Simulation summary

[HSE06] Sc2MgO4 in R3m: calculated lowest direct band-gap energy E_dir = 5.053 eV
[PBEsol] AlRhF6 in R-3, #148: K_0 = 49 GPa